Calculated properties

amorphous InGaZnO4 (cooled at 3 K/ps), In atom (neighbours O at 2.07, 2.08, 2.21, 2.27, 2.31 and 2.37 Å; nearest metal Zn at 3.06 Å; 4.49 Å from the defect) at an O vacancy (charge +1; the missing O was bonded to 1 In, 1 Ga and 1 Zn; nearest metals Ga at 1.6 Å, Zn at 1.8 Å, In at 2.0 Å, Zn at 3.4 Å and In at 3.4 Å)
functional: HSE06 on r²SCAN geometries
remark: not checked against measurements; a learned potential made the glass; this method's Ga and In couplings were 30 to 70% too small in two measured radicals; the isotropic part lacks core polarization; this form is never the stable one in HSE06
isotropic part of the ¹¹⁵In hyperfine tensor: 135 MHz
A_min(¹¹⁵In) (hyperfine principal value of smallest magnitude): 131 MHz
A_mid(¹¹⁵In) (hyperfine principal value of intermediate magnitude): 131 MHz
largest-magnitude principal value of the ¹¹⁵In hyperfine tensor: 143 MHz